Computed values

When Ga₃InN₄ (No. 8) is calculated with r2SCAN meta-GGA, the average phonon frequency of the In atoms is 176 cm⁻¹, the average phonon frequency of the Ga atoms is 231 cm⁻¹ and the average phonon frequency of the N atoms is 570 cm⁻¹.
We ran PBEsol with spin–orbit coupling on Ni₂ThH₂ (No. 191) and found that its ΔSC is 0.11 meV, its London length λL is 47 nm, its ξ is 660 nm, its phonon-enhanced Sommerfeld coefficient is 7.7 mJ/(K² mol of formula units), its spin-summed density of states at the Fermi energy is 0.45 per eV per atom and its Drude plasma frequency is 5.1 eV.